Calculations on a surface Zr atom (bonded to 6 O, and to Cl of the adsorbate; 1.3 Å below the adsorbate-free surface's top heavy atom; one of 4 alike) beside reacted SiCl4 (split into Cl3Si (on O and Zr) and Cl (on Zr)) on bare (-111) surface of monoclinic ZrO2 (adsorption density 0.75 nm⁻²) with r²SCAN ΔSCF on r²SCAN+rVV10 geometries (remark: its lab check passed, but had no case like this; other products may be lower; less sure for a transition metal in a compound) yield a core-level Zr 3d5/2 binding-energy shift (relative to the substrate's own line) of 0.07 eV, an initial-state part of the Zr 3d5/2 shift (relative to the substrate's own line) of 0.07 eV and a final-state (screening) part of the Zr 3d5/2 shift (relative to the substrate's own line) of 0.00 eV.